Task: estimate the r2SCAN, with independent particles result for the Zr-Mn-Os compound Zr₃MnOs₂ (No. 123).
Answer: 193 nm k value of the film 2.77, refractive index n of the film at 193 nm 1.55 and thickness for OD 3 at 193 nm 39 nm

Q: What does r2SCAN, with independent particles give for Sc4ZnS2 (Cmcm)?
A: The 193 nm k value of the film is 1.54, the refractive index n of the film at 193 nm is 1.59 and the thickness for OD 3 at 193 nm is 70 nm.

Q: What does r2SCAN, with independent particles give for the Ti-W compound TiW₂ (No. 69)?
A: The 193 nm k value of the film is 3.11, the refractive index n of the film at 193 nm is 1.25 and the thickness for OD 3 at 193 nm is 35 nm.

Task: estimate the r2SCAN+U with the gap of HSE06, with independent particles result for CoTi2O5 (Cmcm).
Answer: 193 nm k value of the film 1.14 and refractive index n of the film at 193 nm 2.32

Task: estimate the r2SCAN, with independent particles result for body-centered cubic vanadium.
Answer: 193 nm k value of the film 2.14 and refractive index n of the film at 193 nm 0.58